First-principles data

| crystal | system | theory | remark | result |
|---|---|---|---|---|
| [Zn(C₄H₂O₄)(H₂O)₅]⁰(aq) | octahedral, singlet, ligand bound by 1 carboxyl O; ligand, in any protonation state: maleate | ωB97M-V/SMD//B3LYP-D4 with no outer waters | - | HOMO energy -9.481 eV; LUMO level (possibly a diffuse orbital) 0.454 eV; solvation energy from a continuum solvent model -242.7 kJ/mol; dipole moment μ 19.02 D |
| dissociative attachment process e + SiHI → H + SiI⁻ in the gas phase | - | r2SCAN-D4//ωB97X-D3(BJ) | not checked against measurements | thermochemical threshold at 0 K 1.28 eV |
| loss of one F atom from adsorbed Ti(NH₃)F₃ to the N/Ti-terminated TiN(100) surface, leaving Ti(NH₃)F₂* and F* | - | optB88-vdW//rev-vdW-DF2 | this method puts whole depositions too far uphill | reaction energy E_rxn, non-interacting separate adsorbates 0.68 eV |
| bimolecular step Ti(CH₃CH(CH₂)CH₃)(CH₃)Cl₂_ads + H_ads → Ti(CH₃)Cl₂_ads + CH₃CH(CH₃)CH₃_ads on the Al-terminated Al₃Ti(110) slab | - | rev-vdW-DF2 | this method puts whole depositions too far uphill | reaction energy E_rxn, non-interacting separate adsorbates -0.34 eV |
| amorphous InGaZnO₄ quenched at 270 K/ps | O atom (neighbours Zn at 1.93 Å (which has 4 O), Zn at 2.05 Å (4 O), In at 2.18 Å (6 O), In at 2.39 Å (6 O); 2.59 Å from the defect) at an O vacancy (charge 0; the missing O was bonded to 1 In, 1 Ga and 2 Zn; nearest metals Ga at 1.5 Å, Zn at 1.8 Å, In at 2.3 Å, Zn at 2.6 Å and Ga at 3.4 Å) | r2SCAN ΔSCF | not checked against measurements; a learned potential made the glass; the structure isn't a minimum in HSE06; includes a lasting rearrangement of the glass | core-electron binding energy shift ΔCEBE of O 1s from the O mean in the defect-free film -0.35 eV |
| bare Cu(111) | isopropoxodimethylaluminium adsorbed on a full inhibitor layer of butanethiol (bound by BuSH → C4H9S* + ½ H2; 6.1 per nm²), 1.48 nm² cell | r2SCAN+rVV10 | - | closest Al···H contact, Al of the molecule to H of an inhibitor 2.56 angstrom; z(Al, precursor) − z(top heavy atom, undisturbed layer) 3.1 angstrom; net Bader charge of the adsorbed molecule 0.01 e |
| Mg+Hf co-substituted GaN in the zinc blende structure (cation site fractions: Mg 4.17%, Hf 4.17%) | stress-free, one quasi-random Ga44Mg2Hf2N48 cell | r²SCAN | the same calculation in HSE06 missed its lab check | calculated band-gap energy (counting any defect levels) 1.92 eV |
| gaseous CuH(CH3)Cl | - | ωB97M-V//ωB97X-D3(BJ) | the singlet is spin-contaminated, so the true gap may be twice this; a species has a lower, rearranged form | singlet–triplet splitting E(S) − E(T) 12.4 kJ/mol |